Computed values

According to DFT (r2SCAN), TiAl2 (#65) (remark: without LO-TO splitting) has a highest zone-center phonon of 362 cm⁻¹.

According to r2SCAN with spin–orbit coupling, CB electrons in Al2SbAs (#122) has a Seebeck coefficient at 900 K (doping 1e+18 per cm³) of -630 μV/K, a Seebeck coefficient at 900 K (doping 1e+19 per cm³) of -432 μV/K, a Seebeck coefficient at 900 K (doping 1e+20 per cm³) of -242 μV/K and a Seebeck coefficient at 900 K (doping 1e+21 per cm³) of -101 μV/K.

According to DFT (r2SCAN), BaAl2Ti2O8 (#147) (at 600 kelvin) has a cubic forces at classical thermal displacements percent of harmonic of 22, a four phonon percent of heat carrying phonons scattering of 19 and a tunnelling percent of conductivity of 24.

At the DFT (r2SCAN) level, ferroelectric caesium dihydrogen phosphate shows a vibrational free energy (50 K) of 133 meV/atom, a vibrational free energy (100 K) of 130 meV/atom, a vibrational free energy (200 K) of 117 meV/atom, a vibrational free energy (298 K) of 99 meV/atom, a vibrational free energy (600 K) of 16 meV/atom and a vibrational free energy (1000 K) of -140 meV/atom.